[r2SCAN] IrNi2Fe [I-4m2, #119]: magnetization M = 0.0 Bohr magnetons per atom
[r2SCAN] Ti5MnFe6 [Immm]: magnetization M = 0.7 Bohr magnetons per atom
[r2SCAN] MnLi2GeSe4 [Pc, #7]: magnetization M = 0.0 Bohr magnetons per atom
[r2SCAN] Tl2CdIn3F12 [R-3m]: magnetization M = 0.0 Bohr magnetons per atom
[r2SCAN] Sc2Zn3In [Fmmm]: magnetization M = 0.1 Bohr magnetons per atom
[r²SCAN+rVV10] NpMnNa2Te4 [P2/m, #10]: magnetization M = 1.0 Bohr magnetons per atom
[r²SCAN+U] FeGeSbO6 [P-31c]: magnetization M = 0.0 Bohr magnetons per atom
[r²SCAN+U] MgCu6OF11 [P1, #1]: magnetization M = 0.2 Bohr magnetons per atom
[r2SCAN] NpAg2LiS4 [P2/m, #10]: magnetization M = 0.0 Bohr magnetons per atom
[r²SCAN+rVV10] Np2PaRb3Te6 [C2/m, #12]: magnetization M = 0.8 Bohr magnetons per atom
[r2SCAN] Li4O6 [Cc, #9]: magnetization M = 0.1 Bohr magnetons per atom
[r2SCAN] Ga5U3 [Cmcm, #63]: magnetization M = 0.0 Bohr magnetons per atom
[r²SCAN+U] MnCuAgCl6 [P-31c, #163]: magnetization M = 0.3 Bohr magnetons per atom
[r2SCAN] NaEuRhH6 [F-43m]: magnetization M = 0.8 Bohr magnetons per atom
[r²SCAN+rVV10] OsBrCl3 [P21/c, #14]: magnetization M = 0.0 Bohr magnetons per atom
[r²SCAN+rVV10] CoCeKSe3 [Cmcm, #63]: magnetization M = 0.0 Bohr magnetons per atom
[r²SCAN+rVV10] Pa2KS5 [Immm, #71]: magnetization M = 0.1 Bohr magnetons per atom
[r2SCAN] Hf2CoNi9 [P4/mmm]: magnetization M = 0.4 Bohr magnetons per atom
[r2SCAN] Pd12CrV3 [P4/mmm, #123]: magnetization M = 0.0 Bohr magnetons per atom
[r2SCAN] CoMnYbGe2 [I-4m2, #119]: magnetization M = 0.5 Bohr magnetons per atom
[r²SCAN+rVV10] Ba2YPuS6 [P21/c]: magnetization M = 0.0 Bohr magnetons per atom
[r2SCAN] CuIr5S8 [F-43m]: magnetization M = 0.1 Bohr magnetons per atom
[r²SCAN+rVV10] K4CoP2S8 [P-1]: magnetization M = 0.0 Bohr magnetons per atom
[r²SCAN+rVV10] AuMnTe4 [P2/m, #10]: magnetization M = 0.7 Bohr magnetons per atom
[r²SCAN+U] Na3NiSc2O6 [C2/m]: magnetization M = 0.0 Bohr magnetons per atom
[r2SCAN] Cs3AcNp2O9 [P-3m1]: magnetization M = 0.0 Bohr magnetons per atom
[r2SCAN] Ru7U4Ge6 [Im-3m, #229]: magnetization M = 0.4 Bohr magnetons per atom
[r2SCAN] Pu3PaBa4O12 [C2/m, #12]: magnetization M = 0.0 Bohr magnetons per atom
[r2SCAN] Cr8Cu3AgSe16 [R3m, #160]: magnetization M = 0.8 Bohr magnetons per atom
[r²SCAN+U+rVV10] TlMnCl4 [Cccm]: magnetization M = 0.0 Bohr magnetons per atom
[r²SCAN+U] SnW3P6O24 [P1, #1]: magnetization M = 0.1 Bohr magnetons per atom
[r²SCAN+U] ScMnBi2O6 [C2/c, #15]: magnetization M = 0.0 Bohr magnetons per atom